FeB-type TiSi [Pnma] was studied in LAK (remark: not checked against measurements), where its total Fermi surface area, summed over both spins equals 9.61 Å⁻², its average carrier speed at the Fermi level equals 4.05 ×10⁵ m/s and its g(E$_F$), electronic density of states per atom at the Fermi level equals 0.224 states/(eV atom).
Pd$_2$In$_3$ [#164] was studied in GGA-PBEsol (remark: not checked against measurements), where its total Fermi surface area, summed over both spins equals 21.0 Å⁻², its average carrier speed at the Fermi level equals 9.59 ×10⁵ m/s and its g(E$_F$), electronic density of states per atom at the Fermi level equals 0.283 states/(eV atom).
Within GGA-PBEsol, CaNiN (calcium nickel nitride) [#131] (remark: not checked against measurements) is found to have a total Fermi surface area, summed over both spins of 21.9 Å⁻², an average carrier speed at the Fermi level of 4.55 ×10⁵ m/s and a g(E$_F$), electronic density of states per atom at the Fermi level of 0.432 states/(eV atom).
γ-TiAl [P4/mmm] was studied in r²SCAN (remark: not checked against measurements), where its total Fermi surface area, summed over both spins equals 33.7 Å⁻², its average carrier speed at the Fermi level equals 4.66 ×10⁵ m/s and its g(E$_F$), electronic density of states per atom at the Fermi level equals 0.773 states/(eV atom).
Within HSE06, Rh2As [Fm-3m] (remark: not checked against measurements) is found to have a total Fermi surface area, summed over both spins of 29.5 Å⁻², an average carrier speed at the Fermi level of 9.97 ×10⁵ m/s and a g(E$_F$), electronic density of states per atom at the Fermi level of 0.285 states/(eV atom).
PdAl$_2$ [#225] was studied in GGA-PBEsol (remark: not checked against measurements), where its total Fermi surface area, summed over both spins equals 39.1 Å⁻², its average carrier speed at the Fermi level equals 11.2 ×10⁵ m/s and its g(E$_F$), electronic density of states per atom at the Fermi level equals 0.384 states/(eV atom).
Within GGA-PBEsol, Cu$_2$TiAl [#225] (remark: not checked against measurements) is found to have a total Fermi surface area, summed over both spins of 26.9 Å⁻², an average carrier speed at the Fermi level of 5.20 ×10⁵ m/s and a g(E$_F$), electronic density of states per atom at the Fermi level of 0.427 states/(eV atom).
Within r²SCAN, alpha-titanium [#194] (remark: not checked against measurements; the lattice has imaginary phonons at 295 K in one or more functionals) is found to have a total Fermi surface area, summed over both spins of 25.7 Å⁻², an average carrier speed at the Fermi level of 3.74 ×10⁵ m/s and a g(E$_F$), electronic density of states per atom at the Fermi level of 0.793 states/(eV atom).
Within TASK, YNi$_4$B [#191] (remark: not checked against measurements) is found to have a total Fermi surface area, summed over both spins of 19.1 Å⁻², an average carrier speed at the Fermi level of 4.54 ×10⁵ m/s and a g(E$_F$), electronic density of states per atom at the Fermi level of 0.348 states/(eV atom).
Li$_2$PdGa [#216] was studied in GGA-PBEsol (remark: not checked against measurements), where its total Fermi surface area, summed over both spins equals 37.4 Å⁻², its average carrier speed at the Fermi level equals 9.31 ×10⁵ m/s and its g(E$_F$), electronic density of states per atom at the Fermi level equals 0.357 states/(eV atom).
Heusler Ni$_2$TaAl was studied in GGA-PBEsol (remark: not checked against measurements; the lattice has imaginary phonons at 295 K in one or more functionals), where its total Fermi surface area, summed over both spins equals 25.5 Å⁻², its average carrier speed at the Fermi level equals 4.10 ×10⁵ m/s and its g(E$_F$), electronic density of states per atom at the Fermi level equals 0.528 states/(eV atom).
Within HSE06, NiAs-type platinum monobismuthide (remark: not checked against measurements) is found to have a total Fermi surface area, summed over both spins of 31.0 Å⁻², an average carrier speed at the Fermi level of 11.8 ×10⁵ m/s and a g(E$_F$), electronic density of states per atom at the Fermi level of 0.393 states/(eV atom).
B2 AuCd [#221] was studied in HSE06 (remark: not checked against measurements; the lattice has imaginary phonons at 295 K in one or more functionals), where its total Fermi surface area, summed over both spins equals 32.8 Å⁻², its average carrier speed at the Fermi level equals 17.6 ×10⁵ m/s and its g(E$_F$), electronic density of states per atom at the Fermi level equals 0.220 states/(eV atom).
A15 Mo3Ge [Pm-3n] was studied in HSE06 (remark: not checked against measurements), where its total Fermi surface area, summed over both spins equals 32.4 Å⁻², its average carrier speed at the Fermi level equals 7.52 ×10⁵ m/s and its g(E$_F$), electronic density of states per atom at the Fermi level equals 0.411 states/(eV atom).
NbS (niobium monosulfide) [#187] was studied in TASK (remark: not checked against measurements), where its total Fermi surface area, summed over both spins equals 36.9 Å⁻², its average carrier speed at the Fermi level equals 6.52 ×10⁵ m/s and its g(E$_F$), electronic density of states per atom at the Fermi level equals 0.604 states/(eV atom).
Within LAK, LiCu$_2$Si [#225] (remark: not checked against measurements) is found to have a total Fermi surface area, summed over both spins of 33.3 Å⁻², an average carrier speed at the Fermi level of 11.1 ×10⁵ m/s and a g(E$_F$), electronic density of states per atom at the Fermi level of 0.218 states/(eV atom).
Within GGA-PBEsol, Heusler Ni$_2$NbAl (remark: not checked against measurements; the lattice has imaginary phonons at 295 K in one or more functionals) is found to have a total Fermi surface area, summed over both spins of 24.3 Å⁻², an average carrier speed at the Fermi level of 3.67 ×10⁵ m/s and a g(E$_F$), electronic density of states per atom at the Fermi level of 0.561 states/(eV atom).
CuS$_2$ (copper disulfide) [#58] was studied in LAK (remark: not checked against measurements), where its total Fermi surface area, summed over both spins equals 24.9 Å⁻², its average carrier speed at the Fermi level equals 5.99 ×10⁵ m/s and its g(E$_F$), electronic density of states per atom at the Fermi level equals 0.434 states/(eV atom).
Within LAK, delta-Ni$_2$Al$_3$ (remark: not checked against measurements) is found to have a total Fermi surface area, summed over both spins of 20.8 Å⁻², an average carrier speed at the Fermi level of 8.40 ×10⁵ m/s and a g(E$_F$), electronic density of states per atom at the Fermi level of 0.217 states/(eV atom).
Within TASK, MnP-type iridium monosilicide (remark: not checked against measurements; the lattice has imaginary phonons at 295 K in one or more functionals) is found to have a total Fermi surface area, summed over both spins of 18.1 Å⁻², an average carrier speed at the Fermi level of 5.54 ×10⁵ m/s and a g(E$_F$), electronic density of states per atom at the Fermi level of 0.301 states/(eV atom).
Within LAK, AlB2-type magnesium diboride (remark: not checked against measurements) is found to have a total Fermi surface area, summed over both spins of 32.5 Å⁻², an average carrier speed at the Fermi level of 9.69 ×10⁵ m/s and a g(E$_F$), electronic density of states per atom at the Fermi level of 0.214 states/(eV atom).
MgAg$_2$In [#225] was studied in HSE06 (remark: not checked against measurements; the lattice has imaginary phonons at 295 K in one or more functionals), where its total Fermi surface area, summed over both spins equals 25.1 Å⁻², its average carrier speed at the Fermi level equals 15.8 ×10⁵ m/s and its g(E$_F$), electronic density of states per atom at the Fermi level equals 0.186 states/(eV atom).
C40 VSi2 [P6222] was studied in RPBE (remark: not checked against measurements), where its total Fermi surface area, summed over both spins equals 17.7 Å⁻², its average carrier speed at the Fermi level equals 2.60 ×10⁵ m/s and its g(E$_F$), electronic density of states per atom at the Fermi level equals 0.731 states/(eV atom).
LaNi2Si [R-3m] was studied in GGA-PBEsol (remark: not checked against measurements), where its total Fermi surface area, summed over both spins equals 28.3 Å⁻², its average carrier speed at the Fermi level equals 5.49 ×10⁵ m/s and its g(E$_F$), electronic density of states per atom at the Fermi level equals 0.675 states/(eV atom).
D022 niobium trialuminide (TiAl3 prototype, Pearson symbol tI8) was studied in TASK (remark: not checked against measurements), where its total Fermi surface area, summed over both spins equals 3.76 Å⁻², its average carrier speed at the Fermi level equals 4.66 ×10⁵ m/s and its g(E$_F$), electronic density of states per atom at the Fermi level equals 0.124 states/(eV atom).
CsCl-type OsAl was studied in r2SCAN with spin–orbit coupling (remark: not checked against measurements), where its total Fermi surface area, summed over both spins equals 50.2 Å⁻², its average carrier speed at the Fermi level equals 7.81 ×10⁵ m/s and its g(E$_F$), electronic density of states per atom at the Fermi level equals 0.607 states/(eV atom).
VRh$_3$ [#221] was studied in TASK (remark: not checked against measurements), where its total Fermi surface area, summed over both spins equals 34.6 Å⁻², its average carrier speed at the Fermi level equals 6.22 ×10⁵ m/s and its g(E$_F$), electronic density of states per atom at the Fermi level equals 0.541 states/(eV atom).
CaCu5-type LaCu$_5$ was studied in LAK (remark: not checked against measurements), where its total Fermi surface area, summed over both spins equals 29.9 Å⁻², its average carrier speed at the Fermi level equals 5.43 ×10⁵ m/s and its g(E$_F$), electronic density of states per atom at the Fermi level equals 0.620 states/(eV atom).
Within HSE06, beta′-AgCd (remark: not checked against measurements; the lattice has imaginary phonons at 295 K in one or more functionals) is found to have a total Fermi surface area, summed over both spins of 33.4 Å⁻², an average carrier speed at the Fermi level of 17.4 ×10⁵ m/s and a g(E$_F$), electronic density of states per atom at the Fermi level of 0.226 states/(eV atom).
NbRh$_3$ [#221] was studied in GGA-PBEsol (remark: not checked against measurements), where its total Fermi surface area, summed over both spins equals 33.3 Å⁻², its average carrier speed at the Fermi level equals 6.21 ×10⁵ m/s and its g(E$_F$), electronic density of states per atom at the Fermi level equals 0.525 states/(eV atom).
A15 trimolybdenum silicide [#223] was studied in RPBE (remark: not checked against measurements), where its total Fermi surface area, summed over both spins equals 31.2 Å⁻², its average carrier speed at the Fermi level equals 6.22 ×10⁵ m/s and its g(E$_F$), electronic density of states per atom at the Fermi level equals 0.475 states/(eV atom).
Within LAK, Al$_8$Mo$_3$ [#12] (remark: not checked against measurements; it has a gap in HSE06, so may be no metal) is found to have a total Fermi surface area, summed over both spins of 0.623 Å⁻², an average carrier speed at the Fermi level of 2.63 ×10⁵ m/s and a g(E$_F$), electronic density of states per atom at the Fermi level of 0.0296 states/(eV atom).